First-principles data

Crystal & Symmetry & Case & Functional & Remark & Result \\
\hline
GaPtZr$_{4}$ & I422, #97 & hafnium replacing zirconium (HfZr), 1 in every 16 substituted & hybrid DFT (HSE06) & doubtful: the cells may differ in a second way, such as a distortion that only some of them made, so their differences needn't come from the stated change & density of states within about 0.4 eV of the Fermi level 0.745 states/eV per atom \\
CuAg$_{2}$Co & Pmm2, #25 & - & hybrid DFT (HSE06) & doubtful: the run may have ended in a false, metastable or unconverged electronic or spin state & largest spin moment on one atom 2.453 μB \\
PtLa(110) surface & Fm$\bar{3}$m, #225 & film thickness 12.6 Å & DFT (r2SCAN) & - & density of states within about 0.2 eV of the Fermi level 0.551 states/eV per atom \\
MoTi$_{3}$C$_{3}$N & R3m, #160 & - & DFT (r2SCAN) & - & lattice constant a 3.043 Å; lattice constant c 29.91 Å; density 6.013 g/cm³; mean distance to the nearest neighbour 2.144 Å; shortest distance between two atoms 2.122 Å \\